diamond (C), Co at a substitutional site, charge -2, spin 3/2, about Td symmetry, nucleus: C with 4 C at 1.54 to 1.56 Å, 2.95 Å from the atom with the most spin, mean of 12 alike; DFT-HSE06; carbon-13 contact hyperfine coupling 2.26 MHz; b(¹³C) (where A∥ = a + 2b) 0.54 MHz; spin density integrated over the atom's Voronoi cell 0.009 electrons; local s-channel spin population (PAW-sphere projection) 0.001 electrons; p-orbital spin population in the atom's PAW sphere 0.005 electrons
4H-SiC [P63mc], C on Si's site next to Mg on Si's site, 4H polytype, charge -1, spin 1/2, on the quasi-cubic site of Si and the quasi-cubic site of Si, about C1 symmetry, nucleus: C with 3 Si at 1.82 to 1.83 Å and 1 Mg at 2.08 Å, 3.42 Å from the atom with the most spin; r²SCAN on HSE06 geometries (remark: rough, as it's sensitive to the k-mesh; in a test radical the isotropic part was over 25% off the all-electron value); carbon-13 contact hyperfine coupling 5.99 MHz; b(¹³C) (where A∥ = a + 2b) 3.06 MHz